Computed values

Au<sub>2</sub>Ge<sub>2</sub>Rh<sub>2</sub>S<sub>3</sub>Se<sub>5</sub> [Cm, No. 8]; DFT-HSE06; alloy formation enthalpy from the Imma parent compounds AuRhGeS<sub>4</sub> and AuRhGeSe<sub>4</sub> 11.11 meV/atom